S9 Se1 Sn4 V1 (space group P3m1), (0001) plane strained biaxially by +2.4% by DFT (r2SCAN) → density of states within about 0.4 eV of the Fermi energy 0.179 states/eV per atom, spin polarization near the Fermi level 78.28 %, largest atomic spin magnetic moment 1.486 μB
Ag3 In1 O2 (space group Cmce), (100) plane strained biaxially by -1% by DFT (PBEsol) → density of states within about 0.4 eV of the Fermi energy 0.115 states/eV per atom
ordered TiSnS₂.₅Se₁.₅ (space group Pm) by DFT (LDA) → density of states within about 0.4 eV of the Fermi energy 0.295 states/eV per atom
Hf6 O1 (space group P3̄1c), (0001) plane strained biaxially by +1% by DFT (PBEsol) → density of states within about 0.4 eV of the Fermi energy 0.607 states/eV per atom, ΔE vs. the undeformed cell 3.102 meV/atom, mean biaxial stress (tension positive) 2.600 GPa
Cr3 O7 P1 (space group R3m) by DFT (PBEsol) → density of states within about 0.4 eV of the Fermi energy 0.294 states/eV per atom, spin polarization near the Fermi level 99.77 %, largest atomic spin magnetic moment 2.884 μB
HfTi6C7 (space group R-3m) by BLYP → density of states within about 0.4 eV of the Fermi energy 0.161 states/eV per atom
ordered Hf₀.₂₅Zr₀.₅Ti₀.₂₅N (space group Pmm2), Pmm2 configuration, 62% heteroatomic pairs by DFT (LDA) → density of states within about 0.4 eV of the Fermi energy 0.306 states/eV per atom
Nb1 Se1 Te1 (space group P3m1) by DFT (LDA) (remark: doubtful) → density of states within about 0.4 eV of the Fermi energy 0.801 states/eV per atom
C5 Ti8 (space group R3̄m) by DFT (PBEsol) → density of states within about 0.4 eV of the Fermi energy 0.505 states/eV per atom
ordered TaMoSe₀.₅Te₃.₅ (space group Pm), (001) plane strained biaxially by +0.75% by r2SCAN+SOC → density of states within about 0.4 eV of the Fermi energy 0.419 states/eV per atom
cobalt (space group Fm3̄m) by DFT (LDA) (remark: doubtful) → density of states within about 0.4 eV of the Fermi energy 2.085 states/eV per atom
β-MnNi by PBE+rVV10L (remark: not the ground state) → density of states within about 0.4 eV of the Fermi energy 0.844 states/eV per atom, largest atomic spin magnetic moment 3.405 μB
As1 Nb3 P2 (space group Cm), Cm configuration, 25% heteroatomic pairs by DFT (PBE) → density of states within about 0.4 eV of the Fermi energy 0.305 states/eV per atom, configurational energy relative to the ordered Cm structure containing 42% unlike pairs -4.895 meV/atom
B5 In1 N4 P2 (space group P3m1), fixed GaB₅N₄P₂ cell by PBE+D3 → density of states within about 0.4 eV of the Fermi energy 0.297 states/eV per atom
La1 Ni2 Zn1 (space group P6₃/mmc) by DFT (PBE) (remark: doubtful: the average over energy may be far from the value at the Fermi level itself, and can even change the other way) → density of states within about 0.4 eV of the Fermi energy 0.622 states/eV per atom
C1 Pb1 Si1 Sn1 (space group P3m1) by DFT (LDA) → density of states within about 0.4 eV of the Fermi energy 0.342 states/eV per atom
Mn3 O1 Sn1 (space group R3̄m), fixed Mn₃SnC cell by DFT (LDA) → density of states within about 0.4 eV of the Fermi energy 1.159 states/eV per atom, largest atomic spin magnetic moment 1.970 μB
orthorhombic PVO₄ (space group Cmcm), spin-unpolarized by DFT (PBEsol) (remark: doubtful) → density of states within about 0.4 eV of the Fermi energy 0.624 states/eV per atom
Al5 B1 N3 P3 (space group Cm), under an applied pressure of 12 GPa by DFT (PBEsol) → density of states within about 0.4 eV of the Fermi energy 0.149 states/eV per atom
ordered In₀.₅Ga₀.₂₅Al₀.₂₅O (space group P312) by optB88-vdW (remark: doubtful) → density of states within about 0.4 eV of the Fermi energy 0.046 states/eV per atom
Si8 Ti5 V3 (space group Cmmm), +2% uniaxial strain parallel to [001] by DFT (r2SCAN) → density of states within about 0.4 eV of the Fermi energy 0.644 states/eV per atom
Al2 C4 Ta3 Ti3 (space group P3̄m1), applied [11̄00]–[0001] shear of +4.5% by DFT (r2SCAN) → density of states within about 0.4 eV of the Fermi energy 0.293 states/eV per atom
LaRu4P12 (space group Im-3), +0.5% uniaxial strain along [001] by DFT (PBEsol) → density of states within about 0.4 eV of the Fermi energy 0.208 states/eV per atom, ΔE vs. the undeformed cell 0.297 meV/atom, axial stress under uniaxial loading (tensile positive) 1.260 GPa
Hf3NbO8 (space group Amm2), +2.25% biaxial strain in the (001) plane, other dimensions held by WC (remark: doubtful) → density of states within about 0.4 eV of the Fermi energy 0.305 states/eV per atom